First-principles data

crystal & system & method & remark & top-interface electron barrier change from the unmodified interface [eV] \\
\hline
(001)-oriented polar orthorhombic Hf$_{0.5}$Zr$_{0.5}$O$_{2}$ (space group Pca2_1) between short-circuited (110)-oriented molybdenum electrodes & 8-cation-layer film, cation-ordered, strained bcc Mo electrodes matching the film, abrupt single domain, cubic fluorite taken as zero polarization, Ru in place of Mo in the top electrode's first plane, the top interface at the head of P & r2SCAN+rVV10 & not checked against measurements; an electrode reconstructed & 1.10 \\
a shorted capacitor of polar (Pca21) Hf0.5Zr0.5O2 (001) between Ti-ended TiN(111) electrodes & 8 cation planes thick, ordered alloy, rock-salt TiN strained to fit the film, abrupt single-domain model, polarization counted from cubic fluorite, with Nb in place of the metal of the electrode's first plane at its top interface, polarized away from the top interface & TASK on r2SCAN+rVV10 geometries & not checked against measurements; the film became distorted at an interface; the reference film became distorted at an interface & 0.09 \\
(111)-oriented polar orthorhombic Hf$_{0.5}$Zr$_{0.5}$O$_{2}$ (space group Pca2_1) between short-circuited (0001)-oriented ruthenium electrodes & thickness 6 cation planes, ordered alloy, hcp Ru electrodes strained onto the film, abrupt single-domain, P with respect to cubic fluorite, top interface with its first electrode layer replaced by W, P directed away from the top & PBEsol on r2SCAN+rVV10 geometries & not checked against measurements & -0.24 \\